DFT results

HSE06 predicts that Al4 Ge1 Hf1 O10 in Amm2 has a theoretical band gap E_g of 5.88 eV.